DFT results

compound  space group  case  theory  result
CoNiAs<sub>2</sub>  #164  (10-10) facet  RPBE  hydrogen adsorption energy calculated with the RPBE functional 0.04 eV
MgCdSi<sub>2</sub>As<sub>4</sub>  #82  -  DFT-HSE06  computed E<sub>g</sub>^dir 1.91 eV; computed band gap including spin-orbit coupling 1.83 eV; density 4.32 g/cc; decomposition energy (negative if stable) -2 meV atom⁻¹
Ca3Ni4Ge4  Immm  (411) surface, no spin  DFT-r2SCAN  vacuum work function 3.41 eV
Hf<sub>2</sub>SnP  #194  -  r2SCAN, harmonic  lowest zone-centre optical mode frequency calculated with r2SCAN (negative if imaginary) 61 cm^-1; largest vibrational wavenumber at the Brillouin-zone centre (r2SCAN, LO shift omitted) 382 cm^-1; lowest r2SCAN vibrational frequency among modes that double the unit cell (negative for an imaginary mode) 36 cm^-1; frequency of the most unstable phonon mode from r2SCAN (negative, or 0 if all modes are stable) 0 cm^-1; maximum phonon energy ħω_max (r²SCAN) 402 cm^-1; first moment of the normalized r2SCAN phonon density of states 176 cm^-1
PtTl<sub>3</sub>  #182  -  DFT-r2SCAN  shear modulus G 9 GPa; Young's modulus (Y) 25 GPa
Rb<sub>2</sub>NaInCl<sub>6</sub>  #225  -  r2SCAN+rVV10  cell volume per atom 27.6 Å³/atom
ZrPd2  I4/mmm  (112) surface  DFT-r2SCAN  vacuum work function 3.88 eV
Mn<sub>2</sub>Ga<sub>2</sub>Se<sub>5</sub>  #164  -  r2SCAN+rVV10  E<sub>exf</sub> per unit area 16.34 meV Å⁻²
β-zinc diphosphide  -  molybdenum substituting for phosphorus (Mo<sub>P</sub>)  r2SCAN, against HSE06's band edges  donor depth below E<sub>c</sub> 0.88 eV; acceptor level position above E<sub>v</sub> 1.21 eV; trap depth of the deepest defect level, relative to the nearest band edge 0.57 eV
TlBi<sub>3</sub>O<sub>4</sub>Cl<sub>2</sub>  #38  -  DFT-HSE06  computed E<sub>g</sub>^dir 2.78 eV
Ca<sub>3</sub>Al<sub>2</sub>Ge<sub>3</sub>  #62  (201) facet  DFT-r2SCAN  vacuum work function 2.90 eV
Ag<sub>2</sub>MgIn<sub>2</sub>S<sub>5</sub>  #20  -  DFT-r2SCAN  density 4.34 g/cc; decomposition energy (negative if stable) 7 meV atom⁻¹; atomization energy per atom 3.48 eV per atom